formula	symmetry	functional	remark	formation enthalpy [eV per atom]
AgAu2InSn2	P-4m2	DFT (LDA)	doubtful: it includes the strain energy of another functional's geometry	-0.2